According to BLYP, a (010)-oriented film of CrRh2 (~14 Å thick ({10-10} of the parent hexagonal lattice)) has a work function of 4.45 eV.